First-principles data

Formula, Space group, Case, Functional, Remark, Formation energy E_f [eV]
LaPd₂O₄, "I4₁/a, tetragonal", "neutral La-on-Pd antisite (La(Pd)), 28-atom cell, chemical potentials of the pure elements", MACE-MPA-0 (machine-learned potential), -, -6.10
Sr₂CoZnO₂Se₂, "Cm, monoclinic", "neutral O self-interstitial (Oᵢ), 32-atom cell, chemical potentials of the pure elements", r2SCAN+rVV10, doubtful: it includes the strain energy of another functional's geometry, -0.69
tetragonal palladium oxide, -, "neutral missing Pd atom (v(Pd)), O-rich limit, 32-atom supercell", r2SCAN+D3(BJ)-ATM, -, 0.15
YSO, Cmce, "neutral O interstitial, 36-atom cell, from the pure elements", r2SCAN meta-GGA, -, -0.82
W₂SSeTe₂, "P3m1, trigonal", "neutral missing W atom (v(W)) (next to 3 S and 3 Te), 24-atom cell, chemical potentials of the pure elements", DFT-LDA, doubtful: it includes the strain energy of another functional's geometry, 3.39
Hf₅Te₈, "C2/m, monoclinic", "neutral missing Hf atom (v(Hf)) (site 1 of 3), Hf-rich limit, 26-atom supercell", OFR2, doubtful: it includes the strain energy of another functional's geometry, 0.39
Fe₃Co₂Pd₄Ni₃, "Pmm2, orthorhombic", "neutral Pd-on-Co antisite (Pd(Co)) (next to 2 Co, 4 Fe and 6 Pd), 48-atom cell, chemical potentials of the pure elements", MACE-MPA-0 (machine-learned potential), -, -0.19
Cs₃As₂Cl₉, "P-3m1, trigonal", "neutral missing Cs atom (v(Cs)) (site 1 of 2), 28-atom cell, chemical potentials of the pure elements", DFT (PBEsol), -, 4.71